DFT-LDA run on NaSnBr3 (Cmc21) (remark: doubtful: it includes the strain energy of another functional's geometry) finished: formation enthalpy = -1.30 eV per atom
r2SCAN meta-GGA run on LaNiZn₄ (P-6m2) finished: formation enthalpy = -0.34 eV per atom
r2SCAN+SOC run on Ca4Au4AsP3 (Imm2) (remark: doubtful: it includes the strain energy of another functional's geometry) finished: formation enthalpy = -1.02 eV per atom
PBEsol+D3 run on NaBaHgSb (F-43m) finished: formation enthalpy = -0.68 eV per atom